First-principles data

Formula; Symmetry; Functional; Electron effective mass in the ab plane [m_e]; Effective mass of electrons along the crystallographic c axis [m_e]; expt.
WO3; P-421m; DFT-r2SCAN; 0.85; 4.5; WO3 (P21/c): electron mass 0.9 m_e (298 K, approximate value)